DFT results

Calculations on Hf4FeCu3 (Pmmm) (+1.6% biaxial strain in the (001) plane) with DFT (PBEsol) yield a lattice parameter a of 3.164 Å, a b of 4.604 Å, a length of lattice vector c of 8.884 Å, a volumetric mass density of 12.33 g/cm3, a mean NN distance of 2.697 Å and a smallest first-neighbour distance of copper of 2.705 Å.
Calculations on MgHg$_{2}$ZnTe$_{4}$ (Pmm2) with hybrid DFT (HSE06) yield a lattice parameter a of 4.548 Å, a b of 9.124 Å, a length of lattice vector c of 6.411 Å, a volumetric mass density of 6.251 g/cm3, a mean NN distance of 2.739 Å and a smallest first-neighbour distance of tellurium of 2.666 Å.